Task: estimate the ωB97X-D3(BJ) result for gaseous WCl5(NHtBu)⁺ (doublet, cation of: (tert-butylamido)pentachlorotungsten) (remark: the ion is at best metastable).
Answer: shortest center-to-ligand W-Cl distance 2.198 Å, longest W–Cl distance from the central atom to a ligand 2.262 Å, R_W–N 2.203 Å, minimum bond angle θ(Cl–W–Cl) 89 degrees, max. bond angle Cl-W-Cl 167 degrees and narrowest Cl–W–N angle 80 degrees